Within r²SCAN, C$_{20}$H$_{26}$N$_4$O$_6$ (P$\bar{1}$) is found to have a non-SOC r2SCAN band gap of 3.51 eV.

Nb2Ir2InSb (I-42d) was studied in r²SCAN, where its non-SOC r2SCAN band gap equals 0.54 eV.

Within r²SCAN, CeNaKBr$_6$ (P4$_2$nm) is found to have a non-SOC r2SCAN band gap of 1.17 eV.

SrLiK$_2$Cl$_5$ (Cmc2$_1$) was studied in r²SCAN, where its non-SOC r2SCAN band gap equals 5.77 eV.

Within r²SCAN, ReLiK$_2$O$_4$ (I$\bar{4}$) is found to have a non-SOC r2SCAN band gap of 1.92 eV.

Within r²SCAN, defect chalcopyrite Ga$_2$ZnSe$_4$ (I$\bar{4}$) is found to have a non-SOC r2SCAN band gap of 2.04 eV. As measured, it has a band gap of 2.2 eV (defect chalcopyrite, 298 K, approximate).

Within r²SCAN, ordered CdTe$_{0.5}$Se$_{0.5}$ (I$\bar{4}$2d) is found to have a non-SOC r2SCAN band gap of 1.08 eV.

Within r²SCAN, C$_8$H$_7$NO$_3$S (P2$_1$/m) is found to have a non-SOC r2SCAN band gap of 3.72 eV.